{"compound": "the aqueous cleavage of the Si-N bond of Si(NHSiH3)2F-NHSiH3 (a cluster model of silicon nitride) by HF2⁻ with NH4⁺", "system": "3 further explicit waters, etchant at 1 mol/L, its parts already together, associative path", "method": "PBE0-D3(BJ)/SMD//B3LYP-D4", "remark": "this method missed its lab check", "ΔG of the reactant complex vs. separated reactants (25 °C) [kJ mol⁻¹]": 26.7, "G_rel of the 1st TS (forming Si–F bond, 25 °C, zero at separated reactants) [kJ mol⁻¹]": 50.8, "Gibbs free energy of the first intermediate (adduct) relative to the separated reactants at 25 °C [kJ mol⁻¹]": 23.7, "ΔG(separated reactants → TS2) at 25 °C with 2 H transfers in TS2 [kJ mol⁻¹]": 30.3, "ΔG of the second intermediate vs. separated reactants (adduct, 25 °C) [kJ mol⁻¹]": 6.4, "ΔG(TS3, Si–N cleavage) vs. separated reactants at 25 °C [kJ mol⁻¹]": 28.0}
{"compound": "V adatom on Al/V-terminated D022 Al3V(112)", "system": "ideal cut", "method": "RPBE", "remark": "not checked against measurements; its lowest form is V on Al's site plus Al adatom; uses lower magnetic states in which it wasn't relaxed; this ideal face wouldn't be stable in equilibrium", "effective formation energy, measured from the perfectly stoichiometric bulk crystal at 300 °C [eV]": 1.58}
{"compound": "neutral Ga atom interacting with a neutral Nb atom in vacuum", "system": "lowest electronic state found, relative to the separate atoms", "method": "scalar-relativistic PBE0", "remark": "not checked against measurements", "interatomic potential at 0.3 Å [eV]": 8110.7, "interatomic potential at 0.35 Å [eV]": 5467.8, "interatomic potential at 0.4 Å [eV]": 3785.3, "interatomic potential at 0.45 Å [eV]": 2702.2, "interatomic potential at 0.5 Å [eV]": 1993.7, "interatomic potential at 0.6 Å [eV]": 1073.7}
{"compound": "barium zinc silicide (BaZn2Si2)", "space_group": "I4/mmm, No. 139", "system": "r2SCAN structure", "method": "GGA-PBEsol", "ρ₀λ product along a (constant mean free path approximation) [×10⁻¹⁶ Ω m²]": 23.6, "(ρ₀λ)_c, constant mean free path [×10⁻¹⁶ Ω m²]": 35.6, "ρλ (constant λ, from direction-averaged σ) [×10⁻¹⁶ Ω m²]": 26.6}